First-principles data

With r²SCAN, without spin-orbit coupling, over all directions, we obtain for tetragonal Cd₄SeS₃ in I-42m an electron effective mass m* of 0.15 m₀.

Calculations on orthorhombic In₄SeS₃ in Pmn2₁ with HSE06 with spin-orbit coupling where it matters, over all directions yield an electron effective mass m* of 0.45 m₀.

Calculations on orthorhombic AlHTe in Pbca with DFT-r2SCAN yield an electron effective mass m* of 0.38 m₀.

Calculations on PbAuF5 in C2/c with HSE06 with spin-orbit coupling where it matters yield an electron effective mass m* of 1.27 m₀.

Calculations on orthorhombic GaZnLiO₃ in C222 with DFT-r2SCAN yield an electron effective mass m* of 0.34 m₀.

Calculations on monoclinic AlGaAgNaO₄ in P2/m with r²SCAN+rVV10, without spin-orbit coupling, over all directions yield an electron effective mass m* of 0.62 m₀.

Calculations on antifluorite Li2S in Fm-3m with r²SCAN, without spin-orbit coupling, over all directions yield an electron effective mass m* of 0.40 m₀.

With HSE06 with spin-orbit coupling where it matters, over all directions, we obtain for hexagonal KBC₅ in P-6m2 (carriers: electrons) an electron effective mass m* of 0.17 m₀.

With r²SCAN+rVV10, without spin-orbit coupling, over all directions, we obtain for tetragonal Zn₂SiS₄ in I-4 an electron effective mass m* of 0.47 m₀.

Calculations on tetragonal HgK₂SiO₄ in I-4 with HSE06 with spin-orbit coupling where it matters yield an electron effective mass m* of 0.55 m₀.

With HSE06 with spin-orbit coupling where it matters, over all directions, we obtain for orthorhombic Zn₂Cd₃TeSe₄ in Imm2 an electron effective mass m* of 0.12 m₀.

With DFT-r2SCAN, we obtain for MgSeO4 in Cmcm an electron effective mass m* of 0.52 m₀.